First-principles data

## CdGa$_4$Sb$_4$S (R3m, rhombohedral), point defect $\mathrm{V_{S}}^{0}$, S-rich conditions
r²SCAN+rVV10 results
defect formation energy: 3.0 eV

## SmPd3S4 (Pm-3n), neutral S vacancy, S-rich
r²SCAN results
defect formation energy: 2.4 eV

## CaAu$_2$Cd$_5$ (Immm, orthorhombic), point defect $\mathrm{V_{Cd}}^{0}$, Cd-rich conditions
r²SCAN results
defect formation energy: 0.5 eV

## SrBiSbO$_6$ (P312, trigonal), point defect $\mathrm{V_{Bi}}^{0}$, Bi-rich conditions
r²SCAN results
defect formation energy: 8.8 eV

## YSb$_3$Te$_6$ (P2$_1$/m, monoclinic), point defect $\mathrm{V_{Te}}^{0}$, Te-rich conditions
r²SCAN+rVV10 results
defect formation energy: 1.2 eV

## NiSi$_3$P$_4$ (I-42m, tetragonal), point defect $\mathrm{V_{Si}}^{0}$, Si-rich conditions
r²SCAN results
defect formation energy: 2.3 eV

## NbNi$_2$Ir (Cmcm, orthorhombic), point defect $\mathrm{V_{Nb}}^{0}$, Nb-rich conditions
r²SCAN results
defect formation energy: 4.0 eV

## MgCdZn2O4 (I-42m), neutral Cd vacancy, Cd-rich
r²SCAN+rVV10 results
defect formation energy: 5.6 eV

## CuMgInTe$_3$ (C222$_1$, orthorhombic), point defect $\mathrm{V_{Te}}^{0}$, Te-rich conditions
HSE results
defect formation energy: 2.1 eV

## BaPd$_5$Sb$_2$ (Immm, orthorhombic), point defect $\mathrm{V_{Ba}}^{0}$, Ba-rich conditions
r²SCAN results
defect formation energy: 3.8 eV

## RbPtSi (Pnma, orthorhombic), point defect $\mathrm{V_{Pt}}^{0}$, Pt-rich conditions
r²SCAN results
defect formation energy: 2.1 eV

## CuCdAlTe3 (I-42d), neutral Cd vacancy, Cd-rich
r²SCAN+rVV10 results
defect formation energy: 1.7 eV

## V$_2$C (divanadium carbide) (P-3m1, trigonal), point defect $\mathrm{Vac_{C}}^{0}$, C-rich conditions
r²SCAN results
defect formation energy: 2.9 eV

## SbSiTe3 (R-3, No. 148), neutral vacant Sb site, under antimony-rich conditions
r²SCAN+rVV10 results
defect formation energy: 0.9 eV

## Li$_2$BeSiO$_4$ (lithium beryllium silicate) (C222$_1$, orthorhombic), point defect $\mathrm{V_{Be}}^{0}$, Be-rich conditions
r²SCAN results
defect formation energy: 10.1 eV

## CdSiN$_2$ (Pna2$_1$, orthorhombic), point defect $\mathrm{V_{Si}}^{0}$, Si-rich conditions
r²SCAN results
defect formation energy: 10.1 eV

## half-Heusler TiRhSb (F-43m), neutral Ti vacancy, Ti-rich
r²SCAN results
defect formation energy: 4.0 eV

## Pb$_5$Ti$_5$O$_{14}$ (P1, triclinic), point defect $\mathrm{V_{O}}^{0}$, O-rich conditions
r²SCAN+U results
defect formation energy: 5.2 eV

## FePd7 (I4/mmm), neutral Fe vacancy, Fe-rich
r²SCAN results
defect formation energy: 2.0 eV

## Fe$_3$Ni$_3$Pt$_2$ (Pmmm, orthorhombic), point defect $\mathrm{V_{Fe}}^{0}$, Fe-rich conditions
r²SCAN results
defect formation energy: 1.7 eV

## double perovskite La$_2$NiTiO$_6$, point defect $\mathrm{V_{O}}^{0}$, O-rich conditions
r²SCAN+U results
defect formation energy: 6.0 eV

## wurtzite-stannite Cu$_2$HgGeS$_4$ (Pmn2$_1$, orthorhombic), point defect $\mathrm{V_{S}}^{0}$, S-rich conditions
HSE results
defect formation energy: 1.7 eV

## La2GeS5 (P21/c), neutral La vacancy, La-rich
r²SCAN results
defect formation energy: 8.5 eV

## CuHg$_2$AlTe$_4$ (I-42m, tetragonal), point defect $\mathrm{V_{Hg}}^{0}$, Hg-rich conditions
r²SCAN+rVV10 results
defect formation energy: 0.8 eV